## a-Al2O3 (7.2 OH/nm²), reaction O-H* + GeH4 → O-GeH3* + H2, 1.11 nm² cell, gas at 10 Pa
transition-state theory on rev-vdW-DF2//r2SCAN+rVV10 results
remark: this method missed its lab check on sticking probabilities; a higher saddle may lie on the way; a lower path may exist; includes a surface proton's move; one patch of a glass that a learned potential made; other bonds change too; the slab has a lower form
log10(r_net / s⁻¹) per site at 150 °C, competing reactions neglected: -14.9
log10(r_net / s⁻¹) per site at 250 °C, competing reactions neglected: -11.9
log10(r_net / s⁻¹) per site at 350 °C, competing reactions neglected: -9.9
log10(r_net / s⁻¹) per site at 450 °C, competing reactions neglected: -8.4